smithsonite (ZnCO3) (R-3c), +1% biaxial strain in the (0001) plane
functional: HSE06@PBE
computed band gap: 5.8 eV

orthorhombic potassium lanthanum hafnium oxide (KLaHf$_{2}$O$_{6}$) (Amm2)
functional: PBEsol
remark: doubtful
computed band gap: 3.5 eV